According to r²SCAN, Ga<sub>2</sub>Al<sub>2</sub>B<sub>2</sub>Sb<sub>5</sub>P (C2) has a maximum zone-centre vibrational frequency of the computational cell of 541.0 1/cm and an alloy formation enthalpy from the Imm2 parent compounds GaAlBP<sub>3</sub> and GaAlBSb<sub>3</sub> of 57.98 meV/atom.
At the HSE level, MnAl<sub>2</sub>Te<sub>4</sub> (I-42m) (+2.25% shear strain between [001] and [110]) shows a maximum zone-centre vibrational frequency of the computational cell of 372.4 1/cm, a highest spin moment of any atom of 4.609 μB, a strain energy per atom of 0.885 meV/atom and a shearing stress of 0.393 GPa.
According to GGA-PBEsol, CsBrF2 (C2/m) has a maximum zone-centre vibrational frequency of the computational cell of 453.5 1/cm.
According to r²SCAN, ZnCd<sub>5</sub>O<sub>6</sub> (R32) has a maximum zone-centre vibrational frequency of the computational cell of 498.2 1/cm.
According to GGA-PBEsol, MgCl<sub>2</sub> (I-42d) has a maximum zone-centre vibrational frequency of the computational cell of 373.4 1/cm.
According to GGA-PBEsol, BAl<sub>2</sub>N<sub>3</sub> (Imm2) has a maximum zone-centre vibrational frequency of the computational cell of 877.5 1/cm.
At the PET-MAD-S 1.6 (machine-learned potential) level, KNaAl<sub>2</sub>Po<sub>3</sub>Te (C2) shows a maximum zone-centre vibrational frequency of the computational cell of 329.4 1/cm and an alloy formation enthalpy from the Fmm2 parent compounds Na<sub>2</sub>Al<sub>2</sub>Po<sub>3</sub>Te and K<sub>2</sub>Al<sub>2</sub>Po<sub>3</sub>Te of 7.190 meV/atom.
At the r²SCAN level, Zn2SnTe3Se (Cm) shows a maximum zone-centre vibrational frequency of the computational cell of 210.7 1/cm and an alloy formation enthalpy from the P-42m parent compounds Zn<sub>2</sub>SnSe<sub>4</sub> and Zn<sub>2</sub>SnTe<sub>4</sub> of 11.89 meV/atom.
At the HSE level, AgIn<sub>3</sub>Ga<sub>2</sub>S<sub>4</sub>Se<sub>4</sub> (P-4) shows a maximum zone-centre vibrational frequency of the computational cell of 341.8 1/cm and an alloy formation enthalpy from the P-42m parent compounds AgIn<sub>5</sub>S<sub>4</sub>Se<sub>4</sub> and AgGa<sub>5</sub>S<sub>4</sub>Se<sub>4</sub> of 2.488 meV/atom.
According to HSE, Sr5CaGa4As8 (C2) has a maximum zone-centre vibrational frequency of the computational cell of 247.1 1/cm and an alloy formation enthalpy from the C2/c parent compounds Ca<sub>3</sub>Ga<sub>2</sub>As<sub>4</sub> and Sr<sub>3</sub>Ga<sub>2</sub>As<sub>4</sub> of -7.518 meV/atom.
According to r²SCAN, Zn2GeSe4 (I-42m) has a maximum zone-centre vibrational frequency of the computational cell of 277.1 1/cm.
At the MACE-MPA-0+D3(BJ) (machine-learned potential) level, HfTi<sub>2</sub>S<sub>6</sub> (C2/m) shows a maximum zone-centre vibrational frequency of the computational cell of 359.6 1/cm.
At the PET-OMat-S (machine-learned potential) level, W<sub>3</sub>Ta (R-3m) (on the lattice of W3Fe) shows a maximum zone-centre vibrational frequency of the computational cell of 236.5 1/cm.
At the GGA-PBEsol level, Ti<sub>2</sub>Cd (C2/m) shows a maximum zone-centre vibrational frequency of the computational cell of 290.6 1/cm.
At the r²SCAN level, Sr<sub>2</sub>Ta<sub>2</sub>O<sub>7</sub> (C2/m) shows a maximum zone-centre vibrational frequency of the computational cell of 889.0 1/cm.
According to MACE-MPA-0 (machine-learned potential), BaSrCa2I8 (Immm) has a maximum zone-centre vibrational frequency of the computational cell of 178.0 1/cm and an alloy formation enthalpy from the Cmmm parent compounds SrCaI<sub>4</sub> and BaCaI<sub>4</sub> of 1.245 meV/atom.
According to MACE-MPA-0 (machine-learned potential), NiAu (R-3m) has a maximum zone-centre vibrational frequency of the computational cell of 209.4 1/cm.
At the r2SCAN+D3(BJ) level, Sn<sub>4</sub>S<sub>6</sub>TeSe (P1) shows a maximum zone-centre vibrational frequency of the computational cell of 323.4 1/cm.
At the PET-OMat-S (machine-learned potential) level, V<sub>4</sub>WAl (P4/mmm) shows a maximum zone-centre vibrational frequency of the computational cell of 342.2 1/cm.
According to HSE, Ag4Cd2Si2Se7S (Pm) has a maximum zone-centre vibrational frequency of the computational cell of 486.2 1/cm and an alloy formation enthalpy from the Pmn21 parent compounds Ag<sub>2</sub>CdSiS<sub>4</sub> and Ag<sub>2</sub>CdSiSe<sub>4</sub> of -0.908 meV/atom.
According to GGA-PBEsol, LiZnInSe<sub>3</sub> (P1) has a maximum zone-centre vibrational frequency of the computational cell of 387.2 1/cm.
At the r²SCAN level, delafossite InCuO<sub>2</sub> shows a maximum zone-centre vibrational frequency of the computational cell of 676.9 1/cm.
According to r²SCAN, Sr<sub>2</sub>Al<sub>3</sub>Ga<sub>5</sub>S<sub>14</sub> (P1) has a maximum zone-centre vibrational frequency of the computational cell of 509.2 1/cm and an alloy formation enthalpy from the C2/c parent compounds SrGa<sub>4</sub>S<sub>7</sub> and SrAl<sub>4</sub>S<sub>7</sub> of 0.682 meV/atom.
According to r²SCAN, BeF<sub>2</sub> (I-42d) has a maximum zone-centre vibrational frequency of the computational cell of 817.1 1/cm.